First-principles data

HSE06 predicts that osmium incorporated on the aluminum sublattice in wurtzite AlN in P63mc, #186 (charge 0, spin 1/2, about Cs symmetry, nucleus: Al with 4 N at 1.86 to 1.89 Å, 3.12 Å from the atom with the most spin, mean of 2 alike) (remark: the isotropic part lacks core polarization) has a smallest-magnitude principal component of A(²⁷Al) of -6.50 MHz, a ²⁷Al principal hyperfine constant Aii (middle in magnitude) of -9.07 MHz and a largest-magnitude principal value of the ²⁷Al hyperfine tensor of -9.77 MHz.